Simulation summary

LiUF5 in I41/a was studied in r²SCAN+U, where its electrons per atom (filled shells, U 6d) equals 1.1, its band centre from the valence band top (filled shells, U 6d) equals -5.70 eV, its electrons per atom (filled shells, U 5f) equals 2.5, its band centre from the valence band top (filled shells, U 5f) equals -1.10 eV, its electrons per atom (filled shells, F 2p) equals 5.5 and its band centre from the valence band top (filled shells, F 2p) equals -4.54 eV.

Within r²SCAN+rVV10, K3Ce3PaS8 in R-3m is found to have an electrons per atom (filled shells, Pa 5f) of 1.8, a band centre from the valence band top (filled shells, Pa 5f) of -1.34 eV, an electrons per atom (filled shells, S 3p) of 4.7 and a band centre from the valence band top (filled shells, S 3p) of -3.40 eV.

Sc2Ti3Ge4 in P21/c was studied in DFT-r2SCAN, where its electrons per atom (filled shells, Sc 3d) equals 1.9, its band centre from the Fermi level (filled shells, Sc 3d) equals -1.89 eV, its electrons per atom (filled shells, Ti 3d) equals 2.9, its band centre from the Fermi level (filled shells, Ti 3d) equals -1.64 eV, its electrons per atom (filled shells, Ge 4s) equals 1.4 and its band centre from the Fermi level (filled shells, Ge 4s) equals -8.97 eV.

Within DFT-r2SCAN, Pd2Zn2In in P4/mbm is found to have an electrons per atom (filled shells, Pd 4d) of 9.5, a band centre from the Fermi level (filled shells, Pd 4d) of -3.20 eV, an electrons per atom (filled shells, Zn 3d) of 10, a band centre from the Fermi level (filled shells, Zn 3d) of -7.31 eV, an electrons per atom (filled shells, In 5s) of 1.3 and a band centre from the Fermi level (filled shells, In 5s) of -5.61 eV.